DFT results

With DFT-r2SCAN, we obtain for diffusion of Te along the fcc Rh Σ5 (310)[001] symmetric tilt GB (remark: this method missed its lab check; may depend on the cell's width) a tellurium interstitial or interstitialcy migration barrier in the [001] direction of 0.58 eV.